Crystal & Space group & Case & Method & Result \\
\hline
TiTaRu2 & P4/mmm & Nb substituting for Ti, 1 in 8 & revTPSS & density of electronic states g(E) within roughly 0.4 eV on either side of the Fermi level 1.014 states/eV per atom \\
rhombohedral TiAlO3 & #161 & neutral Ti vacancy (VTi), 40-atom supercell & PBEsol & density of electronic states g(E) within roughly 0.4 eV on either side of the Fermi level 0.325 states/eV per atom; electron spin polarization in an energy window around E$_{F}$ 81.66 %; total magnetic moment per cell 4 Bohr magnetons; largest single-site spin moment (m$_{max}$) 0.526 Bohr magnetons \\